Q: What does MN12-SX give for trigonal Mg4S5Te3Zn4 (P3m1)?
A: The calculated widest gap near the Fermi level is 0.976 eV and the calculated gap between filled and empty levels is 0.976 eV.

Task: estimate the r²SCAN result for a rhombohedral Cd4MgS2Te3(11-20) slab (R3m) (thickness t = 6.6 Å).
Answer: ionization potential 5.77 eV

Q: What does LAK give for rhombohedral C7Ta6Ti (R-3m)?
A: The density of states within about 0.4 eV of the Fermi level is 0.286 states/eV per atom.

Q: What does GGA-PBEsol give for a rhombohedral BiO3Y(0001) slab (R-3) (thickness t = 14.8 Å)?
A: The ionization potential is 6.20 eV.

Task: estimate the r2SCAN+rVV10 result for a Ni_Co center (site 1 of 2) in monoclinic Co3MgO6 (C2/m) (site fraction 1/9).
Answer: substitution energy 0.49 eV

Task: estimate the r²SCAN result for the (110) surface of Ti4Nb3 (I4/mmm) (4.6 Å film).
Answer: mean distance to the nearest neighbour 2.616 Å, distance between the film's outermost nuclei 2.220 Å and shortest distance between two atoms 2.612 Å

Task: estimate the PET-OMat-S (machine-learned potential) result for a Pd_Co center in cubic CoNiTiZn (F-43m) (site fraction 1/8).
Answer: substitution energy -0.37 eV

Task: estimate the HSE result for a neutral Au_Ag center (site 7 of 8) in trigonal Ag8AuIn3 (P3m1) (48-atom supercell) (remark: doubtful).
Answer: density of states within about 0.4 eV of the Fermi level 0.200 states/eV per atom

Task: estimate the r2SCAN+D4 result for a neutral V_Ba center in orthorhombic BaCl4Zn (Pbcn) (24-atom supercell).
Answer: calculated widest gap near the Fermi level 5.143 eV and calculated gap between filled and empty levels 0.000 eV

Q: What does HISS give for the (110) surface of Nb2Te3 (P21/m) (9.5 Å film) (remark: doubtful: it includes the strain energy of another functional's geometry)?
A: The surface energy is 0.76 J/m2.

Q: What does r²SCAN give for a neutral Pt_Sc center in tetragonal PPt5Sc (P4/mmm) (28-site supercell, all Δμ = 0 relative to the elemental phases)?
A: The formation energy is 5.45 eV.

Q: What does r²SCAN give for a neutral V_Au center (next to 2 Au, 4 In and 2 Sb) in monoclinic Au2InSb (Pm) (32-atom supercell)?
A: The density of states within about 0.4 eV of the Fermi level is 0.381 states/eV per atom.

Q: What does HISS give for a Mo_Si center in L12 trinickel silicide (site fraction 1/8)?
A: The density of states within about 0.4 eV of the Fermi level is 0.259 states/eV per atom.

Task: estimate the LDA result for a Zn_Al center (site 2 of 7) in rhombohedral Al7As8In (R3m) (site fraction 1/21) (remark: doubtful: it includes the strain energy of another functional's geometry).
Answer: substitution energy 1.30 eV

Q: What does r²SCAN give for Bi substituting for Hf in ScHfN2 (P4/mmm) (1 in 8)?
A: The substitution energy is 7.69 eV.

Task: estimate the r²SCAN result for a monoclinic Ge4MoRu(100) slab (P21/m) (thickness t = 6.3 Å).
Answer: work function 4.65 eV

Q: What does HSE give for a (11-20)-oriented film of AlBaHSn (thickness: approx. 11 Å, indexing: ordered cell)?
A: The ionization potential is 4.01 eV.

Task: estimate the r²SCAN result for Ti substituting for Mo in wolframite-type NiMoO4 (P2/c) (1 in 8) (remark: not the ground state).
Answer: lattice constant a 4.529 Å, lattice constant b 5.600 Å, lattice constant c 4.874 Å, mean distance from the doped site to its 6 nearest neighbours 1.995 Å and change in volume per atom -1.781 %

Task: estimate the r2SCAN+rVV10 result for a Lu_Hf center in orthorhombic-II hafnium oxide (site fraction 1/8) (remark: doubtful: the moment doesn't fit the electron count, so bands are partly filled on this k-mesh).
Answer: net spin moment of the cell 0.694 μB and largest spin moment on one atom 0.079 μB

Task: estimate the GGA-PBEsol result for a trigonal barium nitride hydride(11-20) slab (P-3m1) (thickness t = 3.9 Å).
Answer: surface energy 0.36 J/m2

Task: estimate the mBEEF result for orthorhombic Nb8Ta (Immm).
Answer: density of states within about 0.4 eV of the Fermi level 1.371 states/eV per atom

Q: What does r2SCAN+D3(BJ) give for Zr substituting for Nb (site 1 of 2) in Nb3S4 (P-3m1) (1 in 12)?
A: The substitution energy is -1.42 eV.

Q: What does mBEEF give for a tetragonal IrLaPtSi2(100) slab (P4/nmm) (thickness t = 8.4 Å)?
A: The work function is 4.31 eV.

Q: What does GGA-PBEsol give for a Fe_Cu center in cubic AlCuNiZr (F-43m) (site fraction 1/8)?
A: The substitution energy is 0.24 eV.